r²SCAN run on In6GaP4As3 [R3m] finished: lattice constant a = 4.193 Å, lattice constant c = 71.99 Å, density = 5.034 g/cm³, mean distance to the nearest neighbour = 2.544 Å
r²SCAN run on V4Pd5Pt3 [#5], +3% biaxial strain in the (001) plane finished: volume = 15 Å³/atom
HSE06 run on Cs3K2AuBi2 [#166], +1.8% shear strain between [0001] and [11-20] finished: calculated smallest direct gap = 1.362 eV
r²SCAN run on Hf4Pt4Zn3Cd [#2], +2.4% biaxial strain in the (010) plane, other dimensions held finished: density of states within about 0.4 eV of the Fermi level = 0.396 states/eV per atom, energy relative to the unstrained cell = 22.42 meV/atom, mean in-plane stress, positive in tension = 8.229 GPa
r²SCAN run on W5Mo4 [#139], +3% uniaxial strain along [110] finished: lattice constant a = 9.585 Å, lattice constant c = 3.149 Å, density = 14.97 g/cm³, mean distance to the nearest neighbour = 2.715 Å, shortest distance from W to its first shell of neighbours = 2.715 Å, longest distance from W to its first shell of neighbours = 2.791 Å
rVV10 run on CClN [#107] finished: formation energy = 0.2 eV/atom
v2-sregTM run on Fe7Co2Al3 [#71], Immm order with 67% unlike pairs finished: density of states within about 0.4 eV of the Fermi level = 0.838 states/eV per atom, spin polarisation near the Fermi level = -48.35 %, largest spin moment on one atom = 2.413 μB
PBEsol run on SrCuTeF [#129] (remark: doubtful) finished: hole mass (harmonic mean over directions) = 0.450 m_e
HSE06 run on KO [#64], -0.75% uniaxial strain along [100] finished: calculated band gap = 4.0 eV
LDA run on SiSn [P3m1] finished: elastic constant C33 = 142.4 GPa, elastic constant C44 = 36.00 GPa, Poisson's ratio (Hill average) = 0.233, Vickers hardness (empirical estimate) = 6.502 GPa, longitudinal speed of sound in a polycrystal = 5.116 km/s, transverse speed of sound in a polycrystal = 3.019 km/s
HSE06+BSE run on Mg2Lu2O5 [#194] finished: reflectance at 589 nm = 9.575 %, refractive index at 589 nm = 1.896
EV93 run on UIrSi [#62], +0.5% biaxial strain in the (001) plane finished: net magnetic moment = 0.4 μB/atom
LDA run on Al6Se5S [#156] finished: hole mass (harmonic mean over directions) = 0.455 m_e
r²SCAN run on KTlCdHfS4 [#23] (remark: doubtful) finished: hole mass (harmonic mean over directions) = 1.005 m_e
HSE06 run on Ti2SiCrC4 [#156] finished: volume = 12 Å³/atom
HSE06 run on LiHf2Cl6 [#162] finished: volume = 22 Å³/atom
GFN1-xTB (tight binding) run on Al2PAs [P3m1] finished: volume = 21 Å³/atom
PBEsol run on high-pressure clinoenstatite (MgSiO3) [#15], +1% biaxial strain in the (100) plane finished: onset of strong absorption (10 per μm) = 6.280 eV, reflectance at 589 nm = 7.461 %, refractive index at 589 nm = 1.752, extinction coefficient at 589 nm = 0.000, refractive index at 193 nm = 2.023, extinction coefficient at 193 nm = 0.162; vs expt.: unstrained MgSiO3 (enstatite (orthorhombic)): refractive index 1.65 (at 589 nm, single value)
revTPSS run on MoCoSi [Pnma] (remark: doubtful: it includes the strain energy of another functional's geometry) finished: formation energy = -0.6 eV/atom
PET-OMat-S (machine-learned potential) run on UFeSn [P-62m] finished: volume = 19 Å³/atom
PBEsol run on Fe2AgS4 [Fd-3m] (remark: not the ground state) finished: density of states within about 0.4 eV of the Fermi level = 0.975 states/eV per atom, spin polarisation near the Fermi level = -57.24 %, largest spin moment on one atom = 1.105 μB
PBEsol run on Ba2La2O5 [P21/c], +0.75% biaxial strain in the (001) plane (remark: doubtful) finished: hole mass (harmonic mean over directions) = 3.034 m_e
r²SCAN0 run on C18H12P4 [P-1], at 1 GPa finished: calculated band gap = 1.8 eV
HSE12 run on Zr3CP [#63] finished: density of states within about 0.2 eV of the Fermi level = 0.296 states/eV per atom